DFT results

GGA-PBE predicts that Al2BAs3(11-20) surface in P3m1, No. 156 (3.8 Å thick layer) has an ionization potential of 5.4 eV.
PBE+D3(BJ) predicts that a thin film exposing the (11-20) face of ordered Cd0.5Zn0.5S (thickness ≈ 8 Å, indices referred to the ordered cell, Te substituted for the outermost S) has an ionization potential of 5.8 eV.
PBEsol+D3 gives ordered Mg0.2Zn0.8S(100) surface in I-4, No. 82 (4.3 Å thick layer) an ionization potential of 6.4 eV.
GGA-PBEsol gives NaInSe2(11-20) surface in R-3m, No. 166 (4.0 Å thick layer) an ionization potential of 5.6 eV.
PBE0 predicts that the (100) surface of tetragonal ZrOS in P4/nmm (10.7 Å film) has an ionization potential of 6.9 eV.
GGA-PBEsol gives GaAlNP(11-20) surface in P3m1, No. 156 (8.7 Å thick layer) an ionization potential of 5.0 eV.
GGA-PBE predicts that a 2D form of Cd2MgZnCl8 has an ionization potential of 8.0 eV.
LAK predicts that a sheet of TiSn4S10 in C2/m (1 layer) has an ionization potential of 7.0 eV.
GGA-PBEsol gives wurtzite GaSb(10-10) surface in P63mc, No. 186 (11.2 Å thick layer) an ionization potential of 4.5 eV. As measured, GaSb (F-43m) has an ionisation energy of 4.76 eV.
r²SCAN predicts that the (110) surface of rock-salt PbSe in Fm-3m (13.1 Å film) has an ionization potential of 4.8 eV.
PW91 predicts that the (100) surface of β-Ga2O3 in C2/m (18.2 Å film) has an ionization potential of 7.1 eV.
HSE06@PBE gives a (110) film of ZnTe (about 9 Å thick) an ionization potential of 5.7 eV.